DFT results

LiCaPuO5 (C2/c) | DFT (r2SCAN) | electron density-of-states effective mass: 7.8 mₑ | CB effective density of states at room temperature: 5.4e+20 per cm³ | energy difference from the first conduction band to the next with the same spin: 0.04 eV | m_h: 3.3 mₑ | m*_DOS,h: 3.6 mₑ | effective valence band density of states (300 K): 1.7e+20 per cm³